Simulation summary

compound & system & theory & remark & result \\
\hline
Si(100)-(2×1), with one NH2 and one H on each dimer, and every NH2 on the same side of the row & reaction N-H* + ZrCl4 → N-ZrCl3* + HCl (first ligand exchange), 1.18 nm² cell & RPBE//r²SCAN+rVV10 & not checked against measurements & E_ads before reaction (negative = bound) -0.25 eV; E_rxn (non-interacting reactants to non-interacting products) 0.70 eV; ΔE from infinitely separated reactants to infinitely separated products for the best of the sites tested 0.95 eV; reaction energy ΔE from non-interacting reactants to adsorbed products, desorption not included 0.51 eV; desorption energy E_des of the gaseous product 0.18 eV \\
gaseous Sc(NH2) & name: amidoscandium & ωB97M-V without VV10//ωB97X-D3(BJ) & not checked against measurements & mean static electronic polarisability 17.1 Å³ \\
polar Pca2₁ phase of Hf0.5Zr0.5O2 with 3.12 cat.% Sc and 3.12 cat.% P & stress-free, one Hf15Zr15ScPO64 SQS, monodomain, 1 = long axis, 3 = polarization direction with fluorite as the nonpolar reference & DFT (PBEsol) & not checked against measurements & elastic constant C44 80 GPa; elastic constant C55 76 GPa; elastic constant C66 111 GPa \\
gas-phase dissociative ionization e⁻ + IrMeCl3 → IrMeCl2⁺ + Cl + 2 e⁻ & - & B2GP-PLYP-D3(BJ)//ωB97X-D3(BJ) & not checked against measurements; a ground state's spin is unsure & Eth (thermochemical, 0 K) 11.72 eV \\
an O vacancy in amorphous Ga-Zn oxide (Ga:Zn = 1:1) & 162-atom sample no. 5, Fermi level at the conduction band minimum, against ½O2 & DD-PBE0 & a learned potential made the glass; not checked against measurements; the highest saddle's energy is only estimated; a lower path may be missing & sum of the lowest formation energy and the long-range migration barrier, charge +2 6.20 eV \\
the reaction CH3CH2CH2* → CH3CH2CH* + H* on Mo/N-terminated β-Mo2N(001) & - & rev-vdW-DF2 & not checked against measurements & reaction energy E_rxn, non-interacting separate adsorbates -0.20 eV \\
polar o-Hf0.5Zr0.5O2 with 6.25% of the cations replaced by Ce & (001) film, 0% biaxial strain, Hf15Zr15Ce2O64 SQS cell, single domain, axis 1 = long axis, axis 3 ∥ P (fluorite reference) & DFT-LDA & not checked against measurements & d33,f along the film normal -4.51 pm/V \\
amorphous Si2N2O surface terminated with 1.7 NH2, 3.4 OH and 3.4 NH groups per nm² & reaction PH3 → PH2* + H* (with the H going to the surface's N or O, opening one of the surface's Si-N bonds), 10 Pa gas pressure, 1.18 nm² cell & transition-state theory on ωB97M-V//r²SCAN+rVV10 & r2SCAN+rVV10 missed its lab check on sticking probabilities; its edge-sharing tetrahedra may be unusually reactive; one patch of a glass that a learned potential made; the slab has a lower form & activation energy for reaction out of the adsorbed state from the Arrhenius equation at 250 °C 2.04 eV; decadic logarithm of the rate coefficient in s⁻¹ for reaction out of the adsorbed state at 250 °C -8.5; lg(k_rev/s⁻¹), T = 250 °C -0.7; lg(rf / s⁻¹) per site, reverse reaction excluded, T = 250 °C -15.9 \\
dissociation of SiI3N(C(CH3)(NCH3))(CH3)* into Me-amd* and SiI3* on the Ni-terminated δ-Ni2Si(100) surface (axes b < a < c) & Me-amd: N,N'-dimethylacetamidinate & optB88-vdW//rev-vdW-DF2 & the same calculation in rev-vdW-DF2 missed its lab check; the path may rise further; only an estimate, as no saddle converged; further bonds break past the saddle & apparent activation energy relative to the gas-phase reactant -2.00 eV \\
single Rh adatom on a 1-ML pseudomorphic Rh film on Ru(0001) & - & transition-state theory on RPBE with r²SCAN+rVV10's prefactor & not checked against measurements; the added element's arrangement is assumed; only a scale, as the barrier is under 3 kT & Γ_hop per path in the easiest direction at 400 °C 1.4e+11 s⁻¹ \\
bare anatase TiO2(101) & surface Ti atom (bonded to 5 O, and to N of the adsorbate; 0.4 Å below the adsorbate-free surface's top heavy atom) beside the adsorbed product of the step SiMe3(NMe2) → SiMe3* + NMe2*, coverage 0.86 per nm² & PBEsol ΔSCF on r²SCAN+rVV10 geometries & its lab check passed, but had no case like this; its calibration, in a metal, may not carry over; the product may have lower forms; less sure for a transition metal in a compound & Ti 2p3/2 binding energy (referenced to the vacuum level of the adsorbate-free surface, calibrated to one measured line) 462.58 eV \\
non-crystalline In–Ga–Zn oxide with [In]:[Ga]:[Zn] = 2:1:1 & Ga atom (bonded to 4 O; 3.00 Å from the defect) at interstitial H (charge -1; as H on metal; nearest metals In at 1.7 Å, Zn at 2.3 Å, Ga at 3.0 Å, In at 3.4 Å and In at 3.4 Å) & r2SCAN meta-GGA & such values missed their lab check; a learned potential made the glass; usually not the lowest form at this charge & ⁷¹Ga QCC (C_Q) 13.1 MHz; EFG asymmetry parameter η 0.85 \\